First-principles data

crystal	symmetry	case	functional	remark	result
copper zinc silicon selenide	Pmn2$_{1}$	Ni substitutional on Cu, 1 in 8	HSE06	-	unit-cell edge length a 7.763 Å; b 6.834 Å; unit cell dimension c 6.491 Å; average distance from the dopant site to its 4 nearest neighbors 2.424 Å; change in average atomic volume -0.041 %
β-sodium gallate	-	-	r2SCAN	-	ΔE$_{f}$ -2.06 eV per atom
TaCuGe$_{2}$	P4/nmm	neutral interstitial B atom, 32-atom cell, from the pure elements	MACE-MPA-0 (machine-learned potential)	-	defect formation energy 1.99 eV
CoRuCuAl$_{3}$	I4/mmm	-	PBEsol	-	volume per atom 12.5 Å^3/atom
bismuth tetroxide	P-1	Ru substitutional on Bi (6-fold site), 1 in 12	r2SCAN+D3(BJ)	-	M$_{tot}$ per cell 3 μB; largest local spin magnetic moment μ$_{spin}$ 1.681 μB
L12 Pt3Sn	Pm-3m	Ge substituting for Sn, 1 in 8	r2SCAN+SOC	-	D(E) averaged from about 0.4 eV below to about 0.4 eV above E$_{F}$ 0.330 states/eV per atom
WTiSiGe3	C2	neutral W vacancy, 36-atom cell	r2SCAN	-	average outward movement of the atoms coordinating the defect site -0.046 Å; max. displacement of host atoms 0.243 Å
wolframite-type gallium tantalate(001) slab	P2/c	12.4 Å film	r2SCAN	-	IP 7.18 eV
Sr$_{5}$CaZn$_{4}$(101) slab	P4/mmm	11.3 Å film	rev-vdW-DF2	-	workfunction 3.01 eV
Y$_{2}$AgGa$_{9}$	P4/mmm	neutral vacant Y site, 24-atom cell, from the pure elements	rMS-RPBEl	doubtful: it includes the strain energy of another functional's geometry	defect formation energy 2.79 eV
SrRu$_{2}$O$_{6}$	P-31m	-	PET-OMat-S (machine-learned potential)	-	C$_{44}$ 32.26 GPa; Poisson's ratio (Voigt–Reuss–Hill average) 0.315; speed of sound (longitudinal, polycrystalline) 5.310 km/s; polycrystalline transverse sound velocity 2.758 km/s; Debye temperature from elastic constants 380.5 K
Hf2CN4	P-3m1	(11-20) surface, 8.8 Å film	HSE06	-	electron affinity 2.63 eV